DFT results

| crystal | case | theory | remark | E_desorption [eV] |
|---|---|---|---|---|
| otherwise uncovered (110) surface of GaP | reaction Ga(CH3)2* → GaCH3* + CH3(g) (desorption of a radical) at a surface P atom, 1.25 nm² surface cell | rev-vdW-DF2//r2SCAN+rVV10 | not checked against measurements | 2.60 |